Ba2CdTeS6 (I4/m, #87) by r2SCAN+D3(BJ) (remark: doubtful: it relaxed to a cell whose proportions differ from the given one's by over 8%) => volume 25 Å³ per atom
Ge5Si (P3m1) by LAK => energy of formation 0.0 eV per atom
YSc6InN8 (C2/m) by DFT-PBEsol => shortest distance from Y to its first shell of neighbours 2.281 Å, longest distance from Y to its first shell of neighbours 2.352 Å
calcite-type indium orthoborate, under biaxial strain of -1.5% in the (0001) plane by DFT-PBEsol => strain normal to the (0001) plane 1.899 %
Li2Ca4HgCd (R-3m, #166) by DFT-PBE => elastic constant C33 60.97 GPa, elastic constant C44 13.38 GPa
Ba2ZrTiO6 (Pmm2, #25) by DFT-PBE => longest distance from O to its first shell of neighbours 2.137 Å
GaAl4P5 (I-4m2), +0.5% biaxial strain in the (001) plane by PET-MAD-S 1.6 (machine-learned potential) => energy relative to the unstrained cell 0.394 meV/atom, mean in-plane stress, positive in tension 0.614 GPa
Ag2CuAl (P4/mmm), at 16 GPa by DFT (r2SCAN) => density of states within about 0.2 eV of the Fermi level 0.257 states/eV per atom
ordered Mg0.5Zn0.5O (Ima2, #46), +0.75% axial strain in the [010] direction by rigid-ion Morse (force field) => volume 12 Å³ per atom
Pb3Ti2SnO9 (Cm), -3% uniaxial strain along [001] by BLYP => volume 15 Å³ per atom
In2TeSe (R3m) by DFT (LDA) => energy of formation -0.4 eV per atom
Mg3PCl3 (Pm-3m, #221) by PET-OMat-S (machine-learned potential) => lowest optical phonon at the zone centre (negative if imaginary) 86.84 cm⁻¹